Computed values

The band of the bend of GeH bonded to Ge and two Si (the higher in wavenumber of 2 such; one mode per cell) at the reacting site after the step H2O(g) → OH* + H* (at the two atoms of one dimer (bare Ge and bare Ge)) on otherwise H-covered Si(001)-2×1 (2.4 nm² cell) was studied in r2SCAN+rVV10 (remark: not checked against measurements; this method's intensities are noisy on Si and Ge, and weak ones by twofold or more; the product may have lower forms), where its infrared intensity per cell for polarization perpendicular to the surface equals 0.0 km/mol. Within DFT-PBEsol, the band of the O-H stretch of OH bonded to Si (one mode per cell) at the reacting site after the step O-HfCl3* + H2O → O-HfCl2(OH)* + HCl (earlier: HfCl4 binds at O-H and loses Cl as HCl) on low-cristobalite SiO<sub>2</sub>(101) (single-silanol coverage: 4.9 nm⁻²) (in-plane cell area of 1.6 nm²) (remark: not checked against measurements; the product may have lower forms; rough, from few k-points) is found to have a total in-plane IR intensity per cell (both components added) of 200 km/mol.